DFT results

[rev-vdW-DF2] CH2CNC adsorbed on Ru(0001) precovered with 3.9 CN per nm², 1.02 nm² cell (remark: this method missed its lab check on clean surfaces; the layer rearranges into a higher form than its reference, and a lower one may exist): formation energy relative to CH4(g), NH3(g) and H2(g) = 4.30 eV, change in adsorption energy relative to the clean surface (positive = weaker binding) = 0.57 eV
[optB88-vdW//rev-vdW-DF2] adsorbed OBO on Mo(110) (remark: the same calculation in rev-vdW-DF2 missed its lab check): formation energy relative to H2O(g), BH3(g) and H2(g) = -3.89 eV